DFT results

Task: estimate the HSE06 on r2SCAN geometries result for a Ga atom (bonded to 4 O at 1.85 to 1.88 Å) in amorphous InGaZnO4 of low density (5.24 g/cm³) (defect-free, quenched sample 1) (remark: such values missed their lab check; a learned potential made the glass).
Answer: ⁷¹Ga quadrupole coupling C_Q (eQV_zz/h) 4.9 MHz